Relaxed structures from a DFT study of the reaction O-H* + Si(OEt)4 + MeNH2 → O-Si(OEt)3* + EtOH + MeNH2 (first ligand exchange) on α-cristobalite SiO2(101) with 4.9 single silanols per nm²

They can include metastable forms, forms that only their symmetry keeps from distorting, and reference structures, such as a clean host or a free molecule. Many lattices were held, and may come from another functional. Learned potentials proposed many of the starting structures, and made any amorphous part.

A slab (9 C, 41 H, 1 N, 68 O and 33 Si atoms), relaxed in r2SCAN+rVV10 with the first 40 atoms held:
152
Lattice="12.8567 0 0 -2.0524 12.6918 0 0 0 27.5" pbc="T T F"
H 7.08 2.814 6
H 3.353 5.987 6
H -0.375 9.16 6
H 8.755 12.333 6
H 1.73 0.184 6.474
H 10.859 3.357 6.474
H 7.132 6.53 6.474
H 3.405 9.703 6.474
O 5.86 1.102 7.332
O 2.133 4.275 7.332
O 11.262 7.448 7.332
O 7.535 10.621 7.332
Si 6.589 2.542 7.355
Si 2.862 5.715 7.355
Si -0.866 8.888 7.355
Si 8.264 12.061 7.355
Si 2.254 0.295 7.843
O 9.267 0.518 7.773
Si 11.383 3.467 7.843
O 5.539 3.691 7.773
Si 7.656 6.64 7.843
O 1.812 6.864 7.773
Si 3.929 9.813 7.843
O 10.941 10.037 7.773
O 0 2.816 7.898
O 9.129 5.989 7.898
O 5.402 9.162 7.898
O 1.675 12.335 7.898
Si 5.232 0.017 8.345
O 2.383 1.84 8.29
Si 1.505 3.19 8.345
O 11.512 5.013 8.29
Si 10.634 6.363 8.345
O 7.785 8.186 8.29
Si 6.907 9.536 8.345
O 4.058 11.358 8.29
O 7.806 2.577 8.414
O 4.078 5.75 8.414
O 0.351 8.923 8.414
O 9.481 12.096 8.414
Si 10.776 11.238 8.845
Si 9.108 1.719 8.855
O 10.408 2.678 8.865
Si 5.378 4.895 8.86
O 6.685 5.845 8.866
Si 1.646 8.067 8.851
O 2.956 9.013 8.868
O -0.774 12.19 8.868
O 5.257 0.622 9.845
O 1.54 3.828 9.824
O 10.657 7.004 9.826
O 6.979 10.145 9.83
O 1.391 7.506 10.344
O 10.523 10.655 10.326
O 8.942 1.151 10.36
O 5.185 4.371 10.381
O 0.115 2.122 11.226
O 9.244 5.299 11.232
Si 4.63 0.349 11.311
Si 0.886 3.546 11.265
Si 10.009 6.728 11.271
O 5.492 8.502 11.257
Si 6.298 9.91 11.267
O 1.779 11.632 11.277
O 5.298 11.141 11.535
O -0.15 4.734 11.616
O 8.968 7.907 11.641
O 3.629 1.572 11.662
Si 11.076 10.83 11.833
Si 9.415 1.336 11.898
Si 5.654 4.56 11.923
Si 1.916 7.668 11.865
O -0.321 10.165 11.943
O 3.391 7.03 11.98
O 7.136 3.956 12.141
O 10.899 0.745 12.153
O -1.635 12.388 12.238
O 9.497 2.899 12.309
O 2.048 9.215 12.327
O 5.792 0.333 12.437
Si 12.46 1.082 12.367
O 2.046 3.558 12.389
Si 8.689 4.293 12.382
O 5.742 6.109 12.389
O 11.176 6.742 12.391
Si 4.891 7.485 12.374
O 7.451 9.906 12.409
Si 1.181 10.589 12.372
O 8.388 0.525 12.841
Si 3.369 2.711 12.782
Si -0.37 5.868 12.752
O 0.907 6.855 12.841
Si 8.787 9.059 12.765
O 10.042 10.074 12.822
Si 5.082 12.176 12.776
O 4.635 3.722 12.865
O -0.138 1.748 13.838
O 8.897 5.004 13.84
O 4.983 8.18 13.841
O 1.159 11.272 13.826
H 4.816 9.136 13.892
H 0.784 1.71 14.141
H 9.816 5.057 14.143
O 4.916 11.345 14.135
O 2.998 2.06 14.222
O -0.718 5.148 14.176
O 8.626 8.4 14.246
H 6.8 2.268 14.272
H -0.39 4.248 14.291
H 8.423 7.456 14.269
H 8.326 11.73 14.431
H 1.821 11.105 14.527
H 3.63 1.437 14.634
H 5.758 11.089 14.717
H 2.185 8.666 14.834
H 7.279 9.743 15.33
C 6.929 2.334 15.354
C 8.013 11.657 15.474
H 7.362 3.313 15.582
N 6.933 10.666 15.585
O 5.004 0.893 15.712
H 7.63 1.554 15.663
H 4.891 2.941 15.717
H 7.634 12.637 15.771
C 2.142 8.668 15.925
C 5.599 2.174 16.045
O 2.654 11.02 16.042
H 8.891 11.412 16.083
H 1.108 8.844 16.231
H 4.096 9.549 16.172
H 0.195 12.423 16.205
H 2.448 7.677 16.271
C 3.064 9.714 16.497
H 6.58 10.624 16.536
Si 3.12 12.378 16.805
H 5.697 2.26 17.137
H 0.994 0.391 17.262
C -0.096 12.563 17.251
O 4.633 12.171 17.365
H 3.117 1.663 17.549
H 3.044 9.697 17.594
H -0.229 11.576 17.701
C 2.982 0.68 18.018
O 4.253 0.024 18.109
H 7.611 1.099 18.253
H 7.12 11.863 18.349
C 7.234 0.105 18.53
H 2.653 0.843 19.048
C 6.304 11.943 19.071
H 6.447 0.237 19.279
H 5.943 10.939 19.307
H 6.709 12.386 19.985

A slab (9 C, 41 H, 1 N, 68 O and 33 Si atoms), relaxed in r2SCAN+rVV10 with the first 40 atoms held:
152
Lattice="12.8567 0 0 -2.0524 12.6918 0 0 0 27.5" pbc="T T F"
H 7.08 2.814 6
H 3.353 5.987 6
H -0.375 9.16 6
H 8.755 12.333 6
H 1.73 0.184 6.474
H 10.859 3.357 6.474
H 7.132 6.53 6.474
H 3.405 9.703 6.474
O 5.86 1.102 7.332
O 2.133 4.275 7.332
O 11.262 7.448 7.332
O 7.535 10.621 7.332
Si 6.589 2.542 7.355
Si 2.862 5.715 7.355
Si -0.866 8.888 7.355
Si 8.264 12.061 7.355
Si 2.254 0.294 7.843
O 9.266 0.518 7.774
Si 11.383 3.467 7.843
O 5.539 3.691 7.774
Si 7.656 6.64 7.843
O 1.812 6.864 7.774
Si 3.929 9.813 7.843
O 10.942 10.037 7.774
O 0 2.816 7.898
O 9.129 5.989 7.898
O 5.402 9.162 7.898
O 1.675 12.335 7.898
Si 5.232 0.017 8.345
O 2.383 1.84 8.29
Si 1.505 3.19 8.345
O 11.512 5.013 8.29
Si 10.634 6.363 8.345
O 7.785 8.186 8.29
Si 6.907 9.536 8.345
O 4.058 11.358 8.29
O 7.806 2.577 8.414
O 4.078 5.75 8.414
O 0.351 8.923 8.414
O 9.48 12.096 8.414
Si 9.104 1.719 8.846
Si 1.649 8.062 8.848
Si 10.777 11.241 8.848
O 10.409 2.672 8.868
Si 5.379 4.894 8.856
O 6.684 5.847 8.864
O 2.952 9.019 8.87
O -0.771 12.189 8.869
O 1.567 3.835 9.82
O 10.655 6.994 9.835
O 6.963 10.183 9.816
O 5.241 0.62 9.851
O 8.886 1.126 10.329
O 1.432 7.453 10.331
O 10.549 10.684 10.347
O 5.196 4.335 10.361
O 0.155 2.131 11.205
O 5.551 8.451 11.186
Si 4.656 0.383 11.341
Si 0.936 3.551 11.271
O 9.301 5.295 11.3
Si 10.046 6.731 11.304
Si 6.302 9.882 11.251
O 1.808 11.663 11.351
O -0.103 4.741 11.618
O 5.264 11.067 11.598
O 3.65 1.586 11.726
O 9.017 7.918 11.681
Si 9.438 1.297 11.838
Si 1.976 7.638 11.841
Si 5.718 4.534 11.885
Si 11.087 10.857 11.861
O 10.919 0.661 11.972
O 3.453 7.018 12.015
O -0.313 10.177 11.997
O 7.186 3.885 12.069
O 2.084 9.2 12.229
Si 12.439 1.101 12.313
O 9.562 2.851 12.254
O 5.848 6.093 12.293
Si 4.981 7.458 12.345
O -1.622 12.408 12.305
O 5.854 0.372 12.43
O 2.087 3.562 12.398
Si 8.726 4.231 12.386
O 11.242 6.76 12.4
O 7.464 9.912 12.376
Si 1.216 10.559 12.368
O 8.444 0.488 12.821
Si 3.429 2.755 12.834
Si -0.314 5.867 12.759
Si 8.79 9.083 12.784
O 10.059 10.085 12.845
Si 5.114 12.183 12.766
O 4.685 3.768 12.858
O 0.965 6.863 12.852
O -0.266 1.88 13.734
O 5.15 8.215 13.762
O 8.862 4.835 13.888
O 1.347 11.083 13.896
H -0.366 4.217 14.248
H 9.755 5.036 14.195
O -0.621 5.149 14.19
H 5.152 10.48 14.16
O 4.97 11.43 14.202
O 3.277 2.186 14.338
H 4.305 8.396 14.341
O 8.612 8.489 14.286
H 7.791 8.006 14.438
H 8.654 11.769 14.352
H 12.456 1.294 14.512
H -1.107 8.775 14.465
H 0.553 10.929 14.457
H 2.503 1.659 14.578
H 2.586 9.581 14.757
H 9.954 1.314 15.186
H 2.422 8.021 15.219
N 3.068 8.805 15.214
O -0.834 10.588 15.36
C 8.806 12.065 15.394
C -1.272 9.208 15.455
O 10.145 12.611 15.505
H 10.509 9.182 15.646
H 8.846 0.034 15.681
C 9.859 0.422 15.811
H 3.797 0.052 15.875
H 8.732 11.164 16.015
O 1.769 0.342 16.089
Si -1.418 11.875 16.167
H 0.577 8.536 16.32
H -0.779 7.415 16.511
C -0.496 8.471 16.518
H 4.096 10.062 16.53
C 3.451 9.183 16.58
C 3.073 0.133 16.689
H 10.004 0.711 16.855
H 3.392 2.224 17.03
H 4.014 8.369 17.04
H 2.595 9.421 17.223
H 1.018 11.877 17.245
H -0.695 8.887 17.508
C 3.396 1.292 17.598
O -1.76 11.34 17.664
H 4.391 1.158 18.031
H 2.67 1.367 18.413
H 12.72 0.522 18.467
H 9.346 12.035 18.508
C 10.429 12.156 18.636
C 10.857 11.722 20.017
H -0.923 11.856 20.144
H 10.619 10.668 20.175
H 10.341 12.313 20.778

A slab (6 C, 30 H, 67 O and 33 Si atoms), relaxed in r2SCAN+rVV10 with the first 40 atoms held:
136
Lattice="12.8567 0 0 -2.0524 12.6918 0 0 0 27.5" pbc="T T F"
H 7.08 2.814 6
H 3.353 5.987 6
H -0.375 9.16 6
H 8.755 12.333 6
H 1.73 0.184 6.474
H 10.859 3.357 6.474
H 7.132 6.53 6.474
H 3.405 9.703 6.474
O 5.86 1.102 7.332
O 2.133 4.275 7.332
O 11.262 7.448 7.332
O 7.535 10.621 7.332
Si 6.589 2.542 7.355
Si 2.862 5.715 7.355
Si -0.866 8.888 7.355
Si 8.264 12.061 7.355
Si 2.254 0.295 7.843
O 9.267 0.518 7.773
Si 11.383 3.467 7.843
O 5.539 3.691 7.773
Si 7.656 6.64 7.843
O 1.812 6.864 7.773
Si 3.929 9.813 7.843
O 10.941 10.037 7.773
O 0 2.816 7.898
O 9.129 5.989 7.898
O 5.402 9.162 7.898
O 1.675 12.335 7.898
Si 5.232 0.017 8.345
O 2.383 1.84 8.29
Si 1.505 3.19 8.345
O 11.512 5.013 8.29
Si 10.634 6.363 8.345
O 7.785 8.186 8.29
Si 6.907 9.536 8.345
O 4.058 11.358 8.29
O 7.806 2.577 8.414
O 4.078 5.75 8.414
O 0.351 8.923 8.414
O 9.481 12.096 8.414
Si 10.774 11.238 8.847
Si 9.111 1.722 8.85
O 10.409 2.681 8.863
Si 5.378 4.89 8.854
O 6.68 5.847 8.865
Si 1.651 8.065 8.853
O 2.953 9.022 8.867
O -0.772 12.185 8.869
O 5.245 0.617 9.85
O 1.531 3.848 9.812
O 10.678 7.013 9.819
O 6.917 10.166 9.831
O 5.19 4.298 10.347
O 10.506 10.666 10.332
O 8.96 1.153 10.352
O 1.461 7.489 10.353
O 0.158 2.121 11.23
O 9.192 5.347 11.192
Si 9.993 6.753 11.249
Si 4.618 0.387 11.322
Si 0.885 3.57 11.256
O 5.456 8.536 11.279
Si 6.264 9.942 11.288
O 1.744 11.678 11.317
O -0.177 4.739 11.603
O 8.976 7.956 11.587
O 5.283 11.17 11.64
O 3.618 1.611 11.667
Si 11.038 10.831 11.847
Si 9.448 1.392 11.88
Si 5.678 4.522 11.878
Si 1.927 7.675 11.893
O -0.358 10.156 11.952
O 7.153 3.912 12.121
O 3.401 7.071 12.142
O 10.917 0.778 12.151
O 9.568 2.964 12.24
O 5.795 6.094 12.22
Si 8.695 4.315 12.345
O 2.02 9.236 12.309
Si 1.143 10.589 12.349
O -1.645 12.382 12.266
Si 12.478 1.1 12.379
O 2.058 3.637 12.361
O 11.143 6.744 12.389
Si 4.948 7.46 12.386
O 7.439 9.93 12.4
O 5.775 0.37 12.451
Si -0.397 5.872 12.74
O 8.38 0.652 12.825
Si 3.359 2.765 12.779
O 0.875 6.868 12.826
Si 8.75 9.06 12.751
O 10.021 10.06 12.842
Si 5.106 12.284 12.814
O 4.644 3.752 12.856
O -0.105 1.782 13.837
O 8.913 5.03 13.8
O 1.144 11.223 13.833
O 5.133 8.068 13.881
H 0.829 1.818 14.108
H 9.818 4.985 14.143
O 2.931 2.133 14.207
O -0.74 5.16 14.167
H 8.675 7.38 14.226
H 6.035 8.28 14.157
O 8.445 8.317 14.168
H -0.385 4.274 14.31
O 5.104 11.656 14.291
H 3.486 1.432 14.623
H 4.419 11.045 14.619
H 2.777 7.78 14.764
H -0.974 9.362 14.931
H 6.446 1.759 14.958
Si 1.755 11.342 15.321
O 4.334 0.197 15.404
H -0.992 11.811 15.427
O 3.047 10.382 15.547
H 1.275 8.305 15.567
H 5.176 2.734 15.723
C 2.327 8.047 15.72
H 10.401 9.81 15.776
C 5.915 1.948 15.893
C -1.37 9.735 15.88
C -0.78 11.083 16.221
C 5.266 0.683 16.4
H 2.365 7.168 16.37
C 3.083 9.184 16.358
O 0.641 10.973 16.427
H 4.141 8.937 16.467
H 6.637 2.31 16.629
H 3.964 12.6 16.578
H -1.143 9.008 16.664
H -1.2 11.473 17.152
H 4.712 0.862 17.329
H 2.673 9.429 17.343

A slab (6 C, 30 H, 67 O and 33 Si atoms), relaxed in r2SCAN+rVV10 with the first 40 atoms held:
136
Lattice="12.8567 0 0 -2.0524 12.6918 0 0 0 27.5" pbc="T T F"
H 7.08 2.814 6
H 3.353 5.987 6
H -0.375 9.16 6
H 8.755 12.333 6
H 1.73 0.184 6.474
H 10.859 3.357 6.474
H 7.132 6.53 6.474
H 3.405 9.703 6.474
O 5.86 1.102 7.332
O 2.133 4.275 7.332
O 11.262 7.448 7.332
O 7.535 10.621 7.332
Si 6.589 2.542 7.355
Si 2.862 5.715 7.355
Si -0.866 8.888 7.355
Si 8.264 12.061 7.355
Si 2.254 0.295 7.843
O 9.267 0.518 7.773
Si 11.383 3.467 7.843
O 5.539 3.691 7.773
Si 7.656 6.64 7.843
O 1.812 6.864 7.773
Si 3.929 9.813 7.843
O 10.941 10.037 7.773
O 0 2.816 7.898
O 9.129 5.989 7.898
O 5.402 9.162 7.898
O 1.675 12.335 7.898
Si 5.232 0.017 8.345
O 2.383 1.84 8.29
Si 1.505 3.19 8.345
O 11.512 5.013 8.29
Si 10.634 6.363 8.345
O 7.785 8.186 8.29
Si 6.907 9.536 8.345
O 4.058 11.358 8.29
O 7.806 2.577 8.414
O 4.078 5.75 8.414
O 0.351 8.923 8.414
O 9.481 12.096 8.414
Si 10.774 11.238 8.846
Si 9.111 1.722 8.85
O 10.409 2.681 8.863
Si 5.378 4.891 8.854
O 6.68 5.847 8.865
Si 1.651 8.066 8.853
O 2.953 9.022 8.867
O -0.772 12.185 8.869
O 5.244 0.619 9.849
O 1.532 3.847 9.813
O 10.677 7.014 9.819
O 6.917 10.164 9.831
O 5.19 4.3 10.348
O 10.505 10.66 10.329
O 8.959 1.153 10.352
O 1.46 7.494 10.354
O 0.154 2.122 11.227
O 9.189 5.348 11.191
Si 9.99 6.753 11.248
Si 4.619 0.387 11.322
Si 0.882 3.569 11.255
O 5.457 8.537 11.287
Si 6.266 9.943 11.29
O 1.748 11.676 11.319
O -0.178 4.739 11.6
O 8.974 7.956 11.587
O 5.286 11.172 11.637
O 3.617 1.61 11.668
Si 11.038 10.826 11.843
Si 9.446 1.392 11.88
Si 5.677 4.525 11.879
Si 1.925 7.677 11.895
O -0.355 10.16 11.951
O 7.152 3.913 12.124
O 3.399 7.072 12.142
O 10.915 0.778 12.152
O 9.566 2.964 12.239
O 5.793 6.096 12.224
Si 8.694 4.316 12.345
O 2.018 9.237 12.319
O -1.648 12.381 12.253
O 5.777 0.373 12.449
Si 12.476 1.098 12.375
O 2.054 3.632 12.363
O 11.14 6.742 12.388
Si 4.945 7.462 12.391
O 7.442 9.934 12.401
Si 1.144 10.592 12.354
Si -0.399 5.872 12.738
O 8.379 0.654 12.828
Si 3.358 2.766 12.779
O 0.874 6.865 12.824
Si 8.75 9.059 12.753
O 10.025 10.054 12.842
Si 5.107 12.285 12.811
O 4.641 3.753 12.855
O -0.102 1.776 13.834
O 8.915 5.029 13.801
O 1.144 11.238 13.835
O 5.125 8.066 13.888
H 0.832 1.806 14.103
H 9.822 4.988 14.139
O 2.939 2.133 14.21
O -0.743 5.156 14.164
H 8.673 7.378 14.225
H 6.028 8.274 14.165
O 8.439 8.314 14.167
H -0.383 4.272 14.306
O 5.101 11.652 14.287
H 3.507 1.436 14.615
H 4.424 11.022 14.595
H 2.671 7.739 14.796
H -1.393 11.584 14.79
H 6.508 1.75 14.987
Si 1.773 11.354 15.315
O 4.368 0.207 15.384
O 3.031 10.346 15.501
H 1.215 8.324 15.64
H 5.22 2.73 15.717
C 2.264 8.041 15.761
C -1.627 11.402 15.841
C 5.952 1.942 15.908
H 11.005 10.34 15.966
H 10.335 11.98 16.087
C 3.073 9.173 16.344
C 5.286 0.68 16.398
H 2.303 7.177 16.431
H 4.128 8.901 16.416
O 0.699 11.032 16.478
H 1.81 0.192 16.589
H 3.975 12.59 16.584
H 6.655 2.303 16.663
C -0.478 11.82 16.729
H 4.72 0.858 17.32
H 2.708 9.452 17.337
H -0.721 11.67 17.785

A slab (6 C, 30 H, 67 O and 33 Si atoms), relaxed in r2SCAN+rVV10 with the first 40 atoms held:
136
Lattice="12.8567 0 0 -2.0524 12.6918 0 0 0 27.5" pbc="T T F"
H 7.08 2.814 6
H 3.353 5.987 6
H -0.375 9.16 6
H 8.755 12.333 6
H 1.73 0.184 6.474
H 10.859 3.357 6.474
H 7.132 6.53 6.474
H 3.405 9.703 6.474
O 5.86 1.102 7.332
O 2.133 4.275 7.332
O 11.262 7.448 7.332
O 7.535 10.621 7.332
Si 6.589 2.542 7.355
Si 2.862 5.715 7.355
Si -0.866 8.888 7.355
Si 8.264 12.061 7.355
Si 2.254 0.295 7.843
O 9.267 0.518 7.773
Si 11.383 3.467 7.843
O 5.539 3.691 7.773
Si 7.656 6.64 7.843
O 1.812 6.864 7.773
Si 3.929 9.813 7.843
O 10.941 10.037 7.773
O 0 2.816 7.898
O 9.129 5.989 7.898
O 5.402 9.162 7.898
O 1.675 12.335 7.898
Si 5.232 0.017 8.345
O 2.383 1.84 8.29
Si 1.505 3.19 8.345
O 11.512 5.013 8.29
Si 10.634 6.363 8.345
O 7.785 8.186 8.29
Si 6.907 9.536 8.345
O 4.058 11.358 8.29
O 7.806 2.577 8.414
O 4.078 5.75 8.414
O 0.351 8.923 8.414
O 9.481 12.096 8.414
Si 10.773 11.238 8.846
Si 9.111 1.722 8.851
O 10.409 2.681 8.863
Si 5.378 4.89 8.854
O 6.68 5.847 8.866
Si 1.651 8.065 8.853
O 2.953 9.022 8.867
O -0.772 12.185 8.869
O 5.249 0.62 9.849
O 1.529 3.846 9.814
O 10.681 7.012 9.819
O 6.916 10.168 9.831
O 5.189 4.299 10.348
O 10.499 10.665 10.329
O 8.96 1.152 10.352
O 1.459 7.487 10.352
O 0.164 2.112 11.233
O 9.207 5.335 11.19
Si 10 6.745 11.249
Si 4.621 0.379 11.318
Si 0.888 3.562 11.26
O 5.469 8.523 11.273
Si 6.269 9.934 11.29
O 1.751 11.667 11.297
O -0.174 4.729 11.613
O 8.977 7.943 11.588
O 3.616 1.597 11.671
O 5.282 11.153 11.654
Si 11.04 10.823 11.841
Si 9.449 1.382 11.881
Si 5.681 4.515 11.878
Si 1.931 7.669 11.89
O -0.354 10.146 11.929
O 10.92 0.769 12.146
O 7.159 3.906 12.113
O 3.406 7.065 12.131
O 9.569 2.953 12.249
O 5.797 6.085 12.23
Si 8.7 4.307 12.344
O 2.023 9.23 12.307
Si 1.145 10.582 12.329
O -1.642 12.372 12.267
Si 12.481 1.09 12.379
O 2.065 3.629 12.36
O 11.15 6.741 12.389
Si 4.952 7.454 12.382
O 7.447 9.922 12.399
O 5.774 0.359 12.45
Si -0.391 5.868 12.745
O 8.383 0.637 12.825
Si 3.363 2.754 12.782
O 0.883 6.861 12.826
Si 8.756 9.049 12.75
O 10.03 10.047 12.841
Si 5.104 12.275 12.821
O 4.651 3.737 12.855
O -0.106 1.77 13.838
O 8.912 5.029 13.797
O 1.137 11.229 13.807
O 5.13 8.07 13.874
H 0.827 1.805 14.111
H 9.817 4.986 14.143
O 2.933 2.128 14.21
O -0.736 5.166 14.176
H 8.666 7.365 14.218
H 6.029 8.289 14.153
O 8.454 8.307 14.168
H -0.38 4.281 14.324
O 5.09 11.658 14.303
H 3.468 1.416 14.632
H 4.394 11.056 14.625
H 2.819 7.753 14.776
H -0.824 9.106 14.823
H 6.432 1.68 15.107
Si 1.71 11.302 15.311
H -1.094 11.538 15.316
O 4.259 0.163 15.457
O 3.021 10.364 15.522
H 1.321 8.217 15.619
H 10.494 9.399 15.634
C 2.386 8.008 15.742
H 5.137 2.677 15.805
C -1.278 9.434 15.763
C 5.855 1.88 16.013
C -0.838 10.835 16.119
H 2.485 7.137 16.397
H 4.178 8.974 16.446
C 3.11 9.182 16.35
O 0.578 10.875 16.378
C 5.162 0.626 16.487
H -0.995 8.732 16.552
H 3.839 12.528 16.689
H 6.543 2.232 16.785
H -1.328 11.179 17.034
H 2.709 9.426 17.339
H 4.579 0.811 17.396

A slab (6 C, 30 H, 67 O and 33 Si atoms), relaxed in r2SCAN+rVV10 with the first 40 atoms held:
136
Lattice="12.8567 0 0 -2.0524 12.6918 0 0 0 27.5" pbc="T T F"
H 7.08 2.814 6
H 3.353 5.987 6
H -0.375 9.16 6
H 8.755 12.333 6
H 1.73 0.184 6.474
H 10.859 3.357 6.474
H 7.132 6.53 6.474
H 3.405 9.703 6.474
O 5.86 1.102 7.332
O 2.133 4.275 7.332
O 11.262 7.448 7.332
O 7.535 10.621 7.332
Si 6.589 2.542 7.355
Si 2.862 5.715 7.355
Si -0.866 8.888 7.355
Si 8.264 12.061 7.355
Si 2.254 0.294 7.843
O 9.266 0.518 7.774
Si 11.383 3.467 7.843
O 5.539 3.691 7.774
Si 7.656 6.64 7.843
O 1.812 6.864 7.774
Si 3.929 9.813 7.843
O 10.942 10.037 7.774
O 0 2.816 7.898
O 9.129 5.989 7.898
O 5.402 9.162 7.898
O 1.675 12.335 7.898
Si 5.232 0.017 8.345
O 2.383 1.84 8.29
Si 1.505 3.19 8.345
O 11.512 5.013 8.29
Si 10.634 6.363 8.345
O 7.785 8.186 8.29
Si 6.907 9.536 8.345
O 4.058 11.358 8.29
O 7.806 2.577 8.414
O 4.078 5.75 8.414
O 0.351 8.923 8.414
O 9.48 12.096 8.414
Si 10.773 11.238 8.846
Si 9.11 1.721 8.852
O 10.409 2.68 8.864
Si 5.378 4.89 8.853
O 6.68 5.848 8.866
Si 1.651 8.066 8.855
O 2.955 9.021 8.868
O -0.772 12.184 8.87
O 5.252 0.628 9.845
O 1.529 3.844 9.815
O 10.684 7.013 9.819
O 6.919 10.17 9.83
O 5.189 4.292 10.344
O 10.493 10.661 10.327
O 8.958 1.152 10.355
O 1.461 7.503 10.361
O 0.158 2.117 11.238
O 9.217 5.328 11.191
Si 10.005 6.741 11.249
Si 4.621 0.377 11.312
Si 0.891 3.563 11.263
O 5.478 8.517 11.268
Si 6.273 9.931 11.288
O 1.76 11.659 11.27
O -0.162 4.739 11.616
O 8.977 7.936 11.588
O 3.61 1.586 11.674
O 5.281 11.145 11.655
Si 11.04 10.82 11.837
Si 9.446 1.376 11.885
Si 5.683 4.507 11.873
Si 1.933 7.681 11.901
O -0.352 10.148 11.914
O 10.917 0.762 12.147
O 7.163 3.904 12.108
O 3.408 7.079 12.138
O 5.795 6.077 12.222
O 9.567 2.945 12.259
Si 8.704 4.303 12.345
O 2.019 9.24 12.337
Si 1.142 10.596 12.319
O -1.645 12.369 12.26
O 5.772 0.354 12.446
Si 12.477 1.088 12.381
O 2.07 3.625 12.36
O 11.156 6.745 12.388
Si 4.96 7.45 12.378
O 7.453 9.921 12.396
Si -0.386 5.874 12.749
Si 8.76 9.044 12.749
O 8.381 0.627 12.826
Si 3.365 2.747 12.784
O 4.657 3.725 12.85
O 0.888 6.87 12.839
O 10.038 10.038 12.841
Si 5.099 12.267 12.821
O -0.11 1.759 13.842
O 8.91 5.031 13.796
O 1.123 11.284 13.777
O 5.151 8.063 13.869
H 0.822 1.788 14.122
H 9.812 4.985 14.148
H 6.055 8.264 14.147
O 2.937 2.132 14.217
O -0.739 5.171 14.178
H 8.656 7.354 14.206
O 8.457 8.299 14.166
H -0.365 4.297 14.342
O 5.076 11.649 14.302
H 4.369 11.061 14.627
H 3.482 1.435 14.652
H -0.419 8.902 14.746
H 6.432 1.695 15.091
H 2.978 8.381 15.05
H -1.189 11.261 15.11
Si 1.668 11.347 15.295
H 10.797 8.941 15.402
O 4.27 0.182 15.476
O 2.956 10.384 15.538
C -1.015 9.172 15.625
H 5.165 2.679 15.854
C 2.886 8.999 15.946
C 5.888 1.876 16.021
C -0.873 10.639 15.955
O 0.482 10.964 16.318
H 1.91 8.818 16.408
C 5.206 0.616 16.491
H -0.693 8.553 16.467
H 4.972 8.948 16.451
H 3.882 12.509 16.655
H 6.603 2.211 16.777
H -1.489 10.908 16.817
C 4.009 8.72 16.912
H 4.005 7.664 17.192
H 4.647 0.783 17.419
H 3.9 9.321 17.817

A slab (6 C, 30 H, 67 O and 33 Si atoms), relaxed in r2SCAN+rVV10 with the first 40 atoms held:
136
Lattice="12.8567 0 0 -2.0524 12.6918 0 0 0 27.5" pbc="T T F"
H 7.08 2.814 6
H 3.353 5.987 6
H -0.375 9.16 6
H 8.755 12.333 6
H 1.73 0.184 6.474
H 10.859 3.357 6.474
H 7.132 6.53 6.474
H 3.405 9.703 6.474
O 5.86 1.102 7.332
O 2.133 4.275 7.332
O 11.262 7.448 7.332
O 7.535 10.621 7.332
Si 6.589 2.542 7.355
Si 2.862 5.715 7.355
Si -0.866 8.888 7.355
Si 8.264 12.061 7.355
Si 2.254 0.295 7.843
O 9.267 0.518 7.773
Si 11.383 3.467 7.843
O 5.539 3.691 7.773
Si 7.656 6.64 7.843
O 1.812 6.864 7.773
Si 3.929 9.813 7.843
O 10.941 10.037 7.773
O 0 2.816 7.898
O 9.129 5.989 7.898
O 5.402 9.162 7.898
O 1.675 12.335 7.898
Si 5.232 0.017 8.345
O 2.383 1.84 8.29
Si 1.505 3.19 8.345
O 11.512 5.013 8.29
Si 10.634 6.363 8.345
O 7.785 8.186 8.29
Si 6.907 9.536 8.345
O 4.058 11.358 8.29
O 7.806 2.577 8.414
O 4.078 5.75 8.414
O 0.351 8.923 8.414
O 9.481 12.096 8.414
Si 5.374 4.891 8.845
Si 10.775 11.237 8.845
Si 9.108 1.722 8.851
O 10.409 2.678 8.866
O 6.681 5.844 8.868
Si 1.652 8.067 8.855
O 2.957 9.021 8.866
O -0.773 12.186 8.869
O 5.27 0.651 9.828
O 1.536 3.825 9.83
O 10.687 6.978 9.836
O 6.928 10.156 9.841
O 5.139 4.291 10.324
O 10.511 10.648 10.324
O 8.938 1.156 10.355
O 1.476 7.511 10.362
O 1.853 11.61 11.234
Si 4.647 0.352 11.286
O 0.169 2.106 11.251
Si 0.925 3.538 11.294
O 9.254 5.293 11.262
Si 10.064 6.694 11.291
O 5.575 8.435 11.285
Si 6.333 9.864 11.31
O 9.031 7.889 11.643
O 3.616 1.53 11.671
O -0.108 4.719 11.679
O 5.313 11.041 11.729
Si 5.705 4.439 11.829
O -0.267 10.143 11.843
Si -1.73 10.81 11.81
Si 9.47 1.335 11.874
O 7.176 3.784 11.934
Si 1.991 7.681 11.89
O 10.939 0.703 12.068
O 3.461 7.033 12.073
O 5.852 5.995 12.245
O -1.591 12.361 12.225
O 9.569 2.887 12.32
Si 8.677 4.23 12.343
O 2.108 9.231 12.344
Si 1.215 10.586 12.325
O 5.839 0.375 12.382
Si 12.487 1.048 12.36
O 2.105 3.543 12.397
O 11.22 6.693 12.417
Si 5.007 7.369 12.37
O 7.521 9.861 12.411
O 8.439 0.541 12.83
Si 3.412 2.681 12.795
O 4.71 3.656 12.831
Si -0.29 5.87 12.811
O 0.956 6.895 12.845
Si 8.866 9.04 12.761
O 10.143 10.023 12.836
Si 5.116 12.242 12.79
O 1.117 11.32 13.749
O -0.207 1.679 13.848
O 8.766 4.839 13.848
O 5.149 7.966 13.876
H 8.59 5.778 13.977
H 0.692 1.728 14.203
H 6.03 8.207 14.184
O 8.626 8.304 14.205
O 3.099 2.057 14.255
H 6.338 2.185 14.292
O -0.406 5.248 14.299
O 4.911 11.646 14.279
H 11.954 4.43 14.399
H 1.707 11.146 14.513
H 3.747 1.456 14.662
H 9.247 8.505 14.909
H 3.585 9.185 15.09
H 1.094 8.966 15.258
C 6.304 1.94 15.358
O 5.426 0.791 15.522
Si 4.062 12.003 15.609
H 7.32 1.67 15.676
H 4.77 3.368 15.846
O 2.796 10.982 15.793
H 6.429 3.97 15.998
C 3.044 9.557 15.964
C 1.729 8.841 16.139
C 5.782 3.104 16.161
H 1.91 7.77 16.267
H 3.685 9.428 16.845
O 5.111 11.856 16.835
H 1.192 9.214 17.014
H 5.77 2.871 17.228
C 4.705 12.014 18.2
H 6.644 0.391 18.416
H 3.728 11.538 18.356
H 5.859 10.328 18.875
H 6.72 11.875 18.935
C 5.752 11.393 19.093
H 5.473 11.507 20.143
